First-principles data

HSE06 hybrid DFT gives a slab cut parallel to the (111) plane of manganese antimonide Mn₃Sb (about 9 Å thick, with Fe for the outermost Mn) a magnetic moment of 2.45 μB/atom. HSE06 hybrid DFT predicts that the Mg-Mn-Ga compound Mg₆MnGa₂ (space group P6̄2m) (remark: not the ground state) has a magnetic moment of 0.45 μB/atom. DFT-LDA gives the (100) surface of YNiO3 (space group Pnma) (5.5 Å film) a magnetic moment of 0.21 μB/atom. DFT (PBEsol) predicts that the (001) surface plane of iron nitride Fe₃N₂ (space group Pnma) (22.0 Å film) has a magnetic moment of 1.03 μB/atom.